Simulation summary

reaction Rh(CH2CHCH2)3(g) + 6 chd(g) → Rh(s) + 6 C6H6(g) + 3 CH3CHCH2(g) + 9/2 H2(g), chd: 1,3-cyclohexadiene by ωB97M-V with measured sublimation enthalpies (remark: this method missed its lab check) → ΔH_298K for the reaction -3.97 eV
Ru(s) formation from RuCl4(g) and 4 Al(CH3)3(g) with 4 Al(CH3)2Cl(g) and 4 CH3(g) as by-products by ωB97M(2) with measured sublimation enthalpies (remark: the same calculation in ωB97M-V missed its lab check) → ΔH_298K for the reaction -0.47 eV